ordered Sr0.5Ca0.5O (P-4m2, #115); MS-B86bl; energy of mixing from CaO and SrO in the F-43m structure: 11.70 meV/atom